{"compound": "breakup of surface-bound Ir(CH2CHCH2)3 into adsorbed Ir(CH2CHCH2)2 and CH2CHCH2 fragments on the (111) face of iridium already carrying 5.6 CO per square nanometer", "system": "surface cell area 1.61 nm²", "method": "harmonic transition-state theory on rev-vdW-DF2", "remark": "this method missed its lab check on clean surfaces' barriers; the barrier may be too high, as the path starts above the reactants' lowest state; any barrier to entering the layer is left out; no saddle was found on the path; may be too fast, as any rise to the separated fragments isn't counted", "log10 of the reaction probability per collision from the gas (300 °C, if the layer doesn't block it)": -0.1}
{"compound": "chd* → cyclo[CH2CHCHCHCHCH]* + H* over molybdenum (110) precovered with 1.7 C6H6 adsorbates per nm²", "system": "1.75 nm² cell, chd: 1,3-cyclohexadiene", "method": "harmonic transition-state theory on r²SCAN+rVV10//rev-vdW-DF2", "remark": "the same calculation in rev-vdW-DF2 missed its lab check on clean surfaces' barriers; any barrier to entering the layer is left out; may be too fast, as any rise to the separated fragments isn't counted", "log10 of the reaction probability per collision from the gas (300 °C, if the layer doesn't block it)": 0.0}
{"compound": "the reaction chd* → cyclo[CH2CHCHCHCHCH]* + H* on Ru(0001) precovered with 1.3 dmbd per nm²", "system": "1.59 nm² cell, chd: 1,3-cyclohexadiene, dmbd: 2,3-dimethylbutadiene", "method": "harmonic transition-state theory on optB88-vdW//rev-vdW-DF2", "remark": "the same calculation in rev-vdW-DF2 missed its lab check on clean surfaces' barriers; any barrier to entering the layer is left out; may be too fast, as any rise to the separated fragments isn't counted", "log10 of the reaction probability per collision from the gas (300 °C, if the layer doesn't block it)": 0.0}